First-principles data

4H-Ge [P63/mmc], (10-10) surface, 6.9 Å film, hydrogen-capped
functional: hybrid DFT (HSE06)
theoretical min. direct gap: 1.781 eV